DFT results

Formula & Space group & Theory & Mean nearest-neighbour (NN) distance of aluminum for a coordination number of 2 [angstrom] \\
\hline
AlV₄B₅ & #38 & r²SCAN & 2.349 \\
Ga₃Al₃Sr₄ & #38 & r²SCAN & 2.556 \\